Formula; Symmetry; Functional; Auxiliary-field quantum Monte Carlo correction to the cohesive energy [eV per atom]
O₄SnZr; Cmmm; AFQMC on cohesion (against r2SCAN); 0.11
tungsten dinitride; P6₄22; AFQMC on cohesion (against r2SCAN); 0.07
BrClSr; Pnma; AFQMC on cohesion (against r2SCAN+rVV10); -0.10
K2LiInF6; Fm-3m; AFQMC on cohesion (against r2SCAN); 0.01